## wurtzite-structure ZnO containing 8.33 at.% sodium and 8.33 at.% gallium relative to total cations, zero external stress, random alloy modelled by one Zn40Na4Ga4O48 SQS
r2SCAN+rVV10 results
remark: this method missed its lab check
optical permittivity perpendicular to c: 4.23
optical permittivity along c: 4.27

## bare Mo(110), HfCl4 adsorbed on a full inhibitor layer of acetic acid (bound by AcOH → C2H3O* + O* + ½ H2; 3.9 per nm²), 1.54 nm² cell, gas at 10 Pa
transition-state theory on r2SCAN+rVV10 results
remark: not checked against measurements; with estimated vibrations
log10 of the equilibrium fractional coverage by the intact molecule, ignoring reactions (250 °C): 0.0

## non-crystalline HfO2 with 6.7 surface OH groups per square nanometer, reaction HfCl4 → HfCl3* + Cl*, 1.19 nm² periodic slab, gas held at 10 Pa
transition-state theory on ωB97M-V//r2SCAN+rVV10 results
remark: r2SCAN+rVV10 missed its lab check on sticking probabilities; one patch of a glass that a learned potential made
log10 of the rate constant of the reaction from the adsorbed state in s⁻¹ (250 °C): 7.3

## polar orthorhombic (Pca21) ZrO2 with Ce on 6.25% of the cation sites, (111) film at +3% biaxial strain, one quasi-random Zr30Ce2O64 cell, uniform polarization reversal with the polar and spacer layers swapping roles
r2SCAN+rVV10 results
volume per cation site (at the transition state): 35.32 Å³
theoretical band gap (at the transition state): 2.46 eV

## wurtzite CoO(0001) with 5.7 bridging OH per nm² (a model of native cobalt oxide), reaction Ru(EtCp)2 → C14H17Ru* + H* (by C-H scission; Ru(EtCp)2 = bis(ethylcyclopentadienyl)ruthenium) at a full inhibitor layer of aniline (bound by aniline + OH* → C6H6N* + H2O; 3.6 per nm²), surface cell area 1.40 nm²
r2SCAN+rVV10 results
remark: an unconfirmed saddle
Bader charge of the reacting Co atom at the transition state: 1.19 e
Bader charge of the reacting O atom at the transition state: -1.23 e
Bader charge of the reacting C atom at the transition state: -0.40 e
Bader charge of the reacting H atom at the transition state: 0.48 e

## gas-phase reaction e + Fe(CO)4(PH3) → CO⁺ + Fe(CO)3(PH3) + 2e
B2GP-PLYP-D3(BJ)//ωB97X-D3(BJ) results
remark: not checked against measurements; the double hybrid and the other functionals disagree; a ground state's spin is unsure; spin-contaminated
thermochemical threshold energy at 0 K: 17.81 eV

## amorphous In-Ga-Zn oxide (In:Ga:Zn = 3:1:2), In atom (neighbours O at 2.10, 2.20, 2.23, 2.24 and 2.25 Å; H at 1.96 Å; nearest metal Zn at 3.08 Å; 1.96 Å from the defect) at an O vacancy holding one H (charge -1; as H on metal; the missing O was bonded to 3 In; nearest metals In at 1.5 Å, In at 2.2 Å, Ga at 2.5 Å, In at 2.7 Å and In at 3.5 Å)
r2SCAN ΔSCF results
remark: not checked against measurements; a learned potential made the glass; it may ionize in a larger cell; metals trap two of the electrons, and in HSE06 such forms are almost never as stable as charge +1; includes a lasting rearrangement of the glass; without the cell's charged background, about 0.2 eV higher per unit of positive charge
core-level In 3d binding-energy shift (relative to its element's mean in the defect-free film): -0.08 eV

## hexagonal Os (osmium) in No. 194, extrinsic SF on (0001)
PBEsol on r2SCAN geometries results
remark: not checked against measurements
fault energy: 1199 mJ/m²